Calculated properties

formula  symmetry  case  functional  remark  result
zinc blende GaN with Zn on 16.7% of the cation sites and Ta on 8.33% of the cation sites  -  stress-free, one quasi-random Ga36Zn8Ta4N48 cell  r2SCAN+rVV10  -  Q_Bader(Ga), mean 1.65 e; Q_Bader(Ta), mean 2.48 e; Q_Bader(Zn), mean 1.10 e; Q_Bader(N), mean -1.63 e
NiAl (CsCl prototype) with Al replaced by Mn at the Σ5 [001](310) STGB  -  1.29 solute atoms per nm²  r2SCAN  not checked against measurements  energy of segregation from the same kind of site in bulk NiAl to the most stable site (negative if bound) -0.14 eV
the gas-phase ion-pair formation e⁻ + 1,3-C4F6 → C2F3⁺ + C2F3⁻ + e⁻  -  parent molecule: hexafluoro-1,3-butadiene  ωB97M-V//ωB97X-D3(BJ)  not checked against measurements; a ground state's spin is unsure  thermodynamic threshold energy at 0 K 12.97 eV
Lu-doped rocksalt Al0.67Sc0.33N with 16.7% of the cation sites substituted  -  stress-free, one quasi-random Al24Sc16Lu8N48 cell  r2SCAN  not checked against measurements  a-axis length 4.352 angstrom
(Hf_WV_Se) pair in suspended monolayer 2H-WSe2  -  -  HSE06  such values missed their lab check  (0/+) CTL above the VBM -0.16 eV; (0/+) CTL below the CBM 2.24 eV; Fermi-level position of the +1/0 charge-state transition, with the vacuum level as zero -5.63 eV; (-/0) CTL above the VBM 0.64 eV; (-/0) CTL below the CBM 1.44 eV; Fermi-level position of the 0/-1 charge-state transition, with the vacuum level as zero -4.84 eV
hydroxylated monoclinic HfO2(-111), with 2.3 terminal OH, 2.3 bridging OH and 2.3 H2O per nm²  -  etch step *Hf + *OH + HI(g) → *Hf-I + H2O(g) (HI turning OH into H2O), 1.31 nm² cell  rev-vdW-DF2//r2SCAN+rVV10  not checked against measurements; no saddle was found  effective activation energy Ea,eff (largest uphill climb from any state to a later one, desorption included) 1.01 eV
CaF2-type CoSi2  -  substitutional Li on the Co site  PBEsol  not checked against measurements  elastic dipole P, with Pij = P δij (positive for expansion of the host) 4.1 eV
hydroxylated monoclinic ZrO2(-111), with 4.5 bridging OH per nm²  -  etch step HCl(g) → Cl (on 1 Zr) + H (on 1 O) (HCl splitting its H-Cl bond, starting over Zr and O), 1.33 nm² cell  r2SCAN+rVV10  not checked against measurements  E(product) − E(separated reactants) -1.58 eV
polar dissociation of an isolated FeH2(CO)2 molecule to FeH(CO)2⁺ and H⁻ by electron impact  -  -  B2GP-PLYP-D3(BJ)//ωB97X-D3(BJ)  not checked against measurements; a ground state's spin is unsure; spin-contaminated; a structure keeps a stray imaginary mode  thermodynamic threshold energy at 0 K 9.39 eV
diamond cubic Si  Fd-3m  B on Si's site next to In on Si's site, charge -1, spin 1/2, about C3v symmetry, nucleus: Si with 1 B at 2.04 Å and 3 Si at 2.39 Å, 2.04 Å from the atom with the most spin, mean of 3 alike  HSE06  -  spin density integrated over the atom's Voronoi cell 0.014 electrons; s-orbital spin population in the atom's PAW sphere -0.002 electrons; spin-up minus spin-down p occupation in the atom's PAW sphere -0.002 electrons; d-orbital spin population in the atom's PAW sphere 0.007 electrons
bare amorphous InGaZnO4  -  N atom (bonded to 2 C and Ta; one of 3 alike) of intact adsorbed Ta(NMe2)5, coverage 0.86 per nm²  r2SCAN ΔSCF on r2SCAN+rVV10 geometries  its lab check passed, but had no case like this; one small patch, and a learned potential made the glass; partly dissociated, with a bond stretched by over 18%; at best metastable, as a reacted form is lower; a bond of the surface opens  N 1s BE (vs. E_vac of the adsorbate-free surface, one-point calibration to experiment) 403.49 eV
amorphous SiO2 with 4.1 OH groups/nm²  -  surface O atom (bonded to Si, and to Hf of the adsorbate; level with the adsorbate-free surface's top heavy atom) beside the adsorbed product of the step (O)2HfCl2* + H2O → (O)2HfCl(OH)* + HCl (earlier: HfCl4 binds at O-H and loses Cl as HCl, then the grafted group loses Cl as HCl to another O-H), coverage 0.69 per nm²  r2SCAN on r2SCAN+rVV10 geometries  one small patch, and a learned potential made the glass; the surface is metastable, as it has a lower form; the product may have lower forms  initial-state Bader charge of O (no core hole) -1.44 e; final-state partial charge on O from Bader analysis, including the charge of the core hole -0.81 e
hexagonal SiC  P63mc  H interstitial at the C-core 90° basal Shockley partial dislocation, 4H polytype, Burgers vector 1/3⟨1-100⟩, line along ⟨11-20⟩, glide plane (0001), core structure: glide set, with the double-period reconstruction, one defect per 12.3 Å of line  r2SCAN  -  distance between hydrogen and its closest atom in the bulk, charge +1 1.11 angstrom; Löwdin charge of H in the bulk, charge state +1 0.27 e
amorphous mixed oxide of indium, gallium and zinc in the atomic proportions 2:1:3  -  O atom (bonded to 1 In, 1 Ga and 2 Zn; 2.72 Å from the defect) at interstitial H (charge -1; as a hydroxyl; nearest metals Zn at 2.4 Å, Zn at 2.5 Å, In at 2.6 Å, In at 2.6 Å and In at 2.7 Å)  LAK on r2SCAN geometries  such values missed their lab check; a learned potential made the glass; metals trap two of the electrons, and in HSE06 such forms are almost never as stable as charge +1; includes a lasting rearrangement of the glass  ¹⁷O quadrupole coupling C_Q (eQV_zz/h) 3.50 MHz
a-Ga2O3  -  O atom (neighbours Ga at 1.85 Å (which has 4 O), Ga at 1.92 Å (3 O), Ga at 1.92 Å (5 O); 3.23 Å from the defect) at an O vacancy (charge +1; the missing O was bonded to 2 Ga; nearest metals Ga at 1.7 Å, Ga at 1.9 Å, Ga at 3.0 Å, Ga at 3.5 Å and Ga at 3.6 Å)  LAK on r2SCAN geometries  a learned potential made the glass; this form is never the stable one in HSE06  s-orbital spin population in the atom's PAW sphere 0.008 electrons; on-site p spin magnetisation within the PAW radius 0.062 electrons
TMGa on the bare RuAl(110) surface  -  coverage 1.00 per nm², intact  r2SCAN+rVV10  this method missed its lab check; at best metastable, as a reacted form is lower in r2SCAN+rVV10  Ead (negative values indicate attraction to the surface) -1.80 eV
bixbyite Y2O3  -  substitutional Si on the Y site, charge +1, C2 symmetry, atom: the defect's Si, with 4 O as neighbours  r2SCAN  -  largest wavenumber from the one-atom partial Hessian (rest of the lattice frozen) 601 1/cm; ν̃_E (intermediate-stiffness axis, all other atoms fixed) 566 1/cm; Einstein wavenumber along the softest principal axis (all other atoms fixed) 558 1/cm
the aqueous cleavage of the Hf-O bond of Hf(OH)3-OZr(OH)3 (a cluster model of doped or mixed HfO2) by acid hydrolysis with H3O⁺  -  3 further explicit waters, etchant at 1 mol/L, hydrolysis  ωB97M-V/SMD//B3LYP-D4  this method missed its lab check; the metal has fewer neighbors than in many solids, so may react far more easily than its film; the metal may hold too few waters; ωB97M-V's barriers on metals are below measured ones; forms with a further bridge, which can be much lower, were left out  gas-phase ΔEel part of the activation Gibbs energy at 25 °C 89.2 kJ/mol; implicit solvation contribution to the free energy barrier at 25 °C -35.4 kJ/mol; contribution of the zero-point energy change to the free energy of activation at 25 °C 2.9 kJ/mol; thermal enthalpy component of the free energy barrier at 25 °C -3.6 kJ/mol; entropy correction (-TΔS) to the Gibbs activation energy at 25 °C 6.9 kJ/mol
amorphous mixed oxide of indium, gallium and zinc in the atomic proportions 1:3:2  -  Ga atom (neighbours O at 1.82, 1.85, 1.86 and 1.92 Å; nearest metal In at 3.01 Å; 4.53 Å from the defect) at an O vacancy (charge +1; the missing O was bonded to 2 In, 1 Ga and 1 Zn; nearest metals In at 2.0 Å, In at 2.0 Å, Ga at 2.2 Å, Zn at 2.5 Å and Zn at 3.6 Å)  LAK on r2SCAN geometries  a learned potential made the glass; this form is never the stable one in HSE06  s-orbital spin population in the atom's PAW sphere 0.008 electrons; on-site p spin magnetisation within the PAW radius 0.008 electrons; d-orbital spin population in the atom's PAW sphere 0.001 electrons
indium gallium oxide (amorphous, 1 In per 2 Ga)  -  O atom (bonded to 1 In and 2 Ga; 2.91 Å from the defect) at an O vacancy holding one H (charge +1; as H on metal; the missing O was bonded to 4 Ga; nearest metals Ga at 1.8 Å, Ga at 2.0 Å, Ga at 2.2 Å, Ga at 2.2 Å and Ga at 3.3 Å)  LAK on r2SCAN geometries  such values missed their lab check; a learned potential made the glass  ¹⁷O quadrupole coupling C_Q (eQV_zz/h) 5.06 MHz
dissociation of adsorbed cyclo[CH2CH2CH2CH2CHCH] into cyclo[CH2CH2CH2CHCHCH]* and H* on Ru(10-11)  -  -  non-spin-polarized r2SCAN+rVV10//rev-vdW-DF2 in VASP  the same calculation in rev-vdW-DF2 missed its lab check; these minima needn't be the lowest  ΔE‡_fwd relative to the local minimum adjoining the TS on the reactant side 0.041 eV; reverse Ea from the product-side minimum next to the TS 0.529 eV
cubic Ru4BaSb12  Im-3  r2SCAN structure  PBEsol + Boltzmann transport with a constant mean free path  the same calculation in r2SCAN missed its lab check; the mean Hall coefficient's sign depends on the scattering that is assumed  initial slope dρ_H/dB of the ordinary Hall resistivity at 295 K (negative if electron-like) 8.52 ×10⁻¹⁰ m³/C
tungsten impurity at the CSL Σ3 (111)[1-10] symmetric tilt boundary in face-centred cubic copper  -  one solute atom per 0.66 nm²  r2SCAN  not checked against measurements  solute segregation energy at the fracture surface, lowest-energy site of both surfaces, relative to a substitutional site in bulk Cu (negative means attraction to the surface) 0.02 eV
the aqueous equilibrium [TaO(OH)3(H2O)2] + C7H6O2 ⇌ [Ta(C7H5O2)(OH)4(H2O)] + H2O  -  ligand, in any protonation state: benzoate  ωB97M-V/SMD//B3LYP-D4 with 12 explicit outer waters  not checked against measurements, and ωB97M-V/SMD's mean absolute error on binding constants is 1.8 log units  log Keq at 25 °C 2.9; standard reaction free energy ΔG° at 25 °C -16.8 kJ/mol